Calculated properties

Formula	Symmetry	Method	Result
LaIr$_{2}$SnGe	P4/nmm	r2SCAN meta-GGA	principal EFG component V$_{zz}$ at the La site 1.15 ×10²¹ V/m²; η of the EFG at La 0.00; absolute value of eQV_zz/h at the lanthanum nucleus 5.74 MHz; position of the highest-frequency peak in the lanthanum NQR spectrum 1.23 MHz; principal EFG component V$_{zz}$ at the Sn site -6.47 ×10²¹ V/m²; η of the EFG at Sn 0.00
LiFeI4	P-42c	r2SCAN+U+rVV10 shifted to the HSE06 gap	zero-frequency electronic refractive index 2.11; ε$_{∞}$ 4.47; refractive index n (λ = 589 nm) 2.45; long-wavelength refractive-index anisotropy 0.005; refractive-index anisotropy at 589 nm 0.017; photon energy at which the direct absorption coefficient reaches 1 μm⁻¹ 2.27 eV